{"formula": "GaAlBAs3", "sg": "Imm2, #44", "case": "neutral As vacancy (next to 2 Al and 2 Ga), 54-atom host supercell, chemical potentials taken from the elemental phases", "xc": "r2SCAN", "remark": "doubtful", "ΔE_f [eV]": 2.64}
{"formula": "LiLa2FeO6", "sg": "R-3", "case": "neutral La vacancy, 40-atom cell, from the pure elements", "xc": "r²SCAN+rVV10", "remark": "not the ground state; doubtful: it includes the strain energy of another functional's geometry", "ΔE_f [eV]": 14.11}
{"formula": "La8As3P3N", "sg": "R-3m, #166", "case": "neutral antisite As on the P sublattice, 30-atom host supercell, chemical potentials taken from the elemental phases", "xc": "PBEsol", "ΔE_f [eV]": 0.14}
{"formula": "In4Ga3As7", "sg": "P1, #1", "case": "neutral In vacancy (site 4 of 4), 28-atom host supercell, chemical potentials taken from the elemental phases", "xc": "r²SCAN+rVV10", "remark": "doubtful: it includes the strain energy of another functional's geometry", "ΔE_f [eV]": 3.70}
{"formula": "Ag6Zn6Sn", "sg": "C2/m, #12", "case": "neutral antisite Sn on the Zn sublattice (site 2 of 2), 26-atom host supercell, chemical potentials taken from the elemental phases", "xc": "HSE06", "remark": "doubtful: it includes the strain energy of another functional's geometry", "ΔE_f [eV]": 1.00}
{"formula": "BaCaZnS3", "sg": "Cmcm, #63", "case": "neutral Ca self-interstitial, 36-atom host supercell, chemical potentials taken from the elemental phases", "xc": "LDA", "remark": "doubtful: it includes the strain energy of another functional's geometry", "ΔE_f [eV]": 0.56}
{"formula": "Cd5S2Se3", "sg": "C2", "case": "neutral O interstitial, 40-atom cell, from the pure elements", "xc": "optB88-vdW", "remark": "doubtful: it includes the strain energy of another functional's geometry", "ΔE_f [eV]": -0.11}
{"formula": "Fe5GaAl2", "sg": "I4/mmm, #139", "case": "neutral Al vacancy, 32-atom host supercell, chemical potentials taken from the elemental phases", "xc": "PBEsol", "ΔE_f [eV]": 3.17}
{"formula": "Ga8P7As", "sg": "P1, #1", "case": "neutral antisite As on the P sublattice (site 4 of 7), 32-atom host supercell, chemical potentials taken from the elemental phases", "xc": "r2SCAN", "ΔE_f [eV]": 0.17}
{"formula": "Zr3NbC2N2", "sg": "R-3m, #166", "case": "neutral Zr vacancy (next to 3 C and 3 N), 32-atom host supercell, chemical potentials taken from the elemental phases", "xc": "PET-OMat-S (machine-learned potential)", "ΔE_f [eV]": 4.56}
{"formula": "Fe4Co5Ni7", "sg": "P2/m", "case": "neutral Fe vacancy (site 4 of 4), 32-atom cell, from the pure elements", "xc": "r²SCAN+rVV10", "remark": "doubtful: it includes the strain energy of another functional's geometry", "ΔE_f [eV]": 2.42}
{"formula": "Ga8Te3Se4S", "sg": "Pm, #6", "case": "neutral Te vacancy (site 1 of 3), 32-atom host supercell, chemical potentials taken from the elemental phases", "xc": "r²SCAN+rVV10", "ΔE_f [eV]": 2.58}
{"formula": "LiH2SeI", "sg": "Pmma, #51", "case": "neutral H vacancy, 40-atom host supercell, chemical potentials taken from the elemental phases", "xc": "PBEsol", "ΔE_f [eV]": 1.08}
{"formula": "SrSnF6", "sg": "P312, #149", "case": "neutral Li at an interstitial site, 24-atom host supercell, chemical potentials taken from the elemental phases", "xc": "vdW-DF2", "ΔE_f [eV]": -3.21}
{"formula": "Sc2InGaO6", "sg": "R3", "case": "neutral In vacancy, 40-atom cell, from the pure elements", "xc": "PBEsol", "ΔE_f [eV]": 7.89}
{"formula": "RbK2I3", "sg": "P-3m1, #164", "case": "neutral Rb vacancy, 24-atom host supercell, chemical potentials taken from the elemental phases", "xc": "LDA", "ΔE_f [eV]": 4.50}
{"formula": "Ti3GeO8", "sg": "P2, #3", "case": "neutral antisite Ge on the Ti sublattice (site 3 of 3), 24-atom host supercell, chemical potentials taken from the elemental phases", "xc": "SCAN", "remark": "doubtful: it includes the strain energy of another functional's geometry", "ΔE_f [eV]": 4.88}
{"formula": "In3GaAl3N7", "sg": "R3m, #160", "case": "neutral In vacancy (site 3 of 3), 42-atom host supercell, chemical potentials taken from the elemental phases", "xc": "BEEF-vdW", "remark": "doubtful: it includes the strain energy of another functional's geometry", "ΔE_f [eV]": 5.08}
{"formula": "In8P5Sb3", "sg": "Cm", "case": "neutral In vacancy (site 2 of 8), 32-atom cell, from the pure elements", "xc": "WC", "remark": "doubtful: it includes the strain energy of another functional's geometry", "ΔE_f [eV]": 1.58}
{"formula": "CdHgZnS3", "sg": "P3m1", "case": "neutral F interstitial, 24-atom cell, from the pure elements", "xc": "PBEsol", "ΔE_f [eV]": -1.22}
{"formula": "Ta4CoSi", "sg": "I422", "case": "neutral Ta-on-Si antisite, 24-atom cell, from the pure elements", "xc": "PBEsol", "ΔE_f [eV]": 4.10}
{"formula": "CsB3H3", "sg": "Fm-3m, #225", "case": "neutral Cu at an interstitial site, 28-atom host supercell, chemical potentials taken from the elemental phases", "xc": "PBEsol", "ΔE_f [eV]": 3.56}
{"formula": "Pd5Bi2", "sg": "P-1, #2", "case": "neutral Pd self-interstitial, supercell size: 28 atoms, chemical potential limit: Bi-rich", "xc": "SevenNet-l3i5 (machine-learned potential)", "ΔE_f [eV]": 1.03}
{"formula": "Cs2AgPbCl6", "sg": "I4/m", "case": "neutral Ag-on-Cl antisite, 40-atom cell, from the pure elements", "xc": "LDA", "remark": "doubtful: it includes the strain energy of another functional's geometry", "ΔE_f [eV]": 1.48}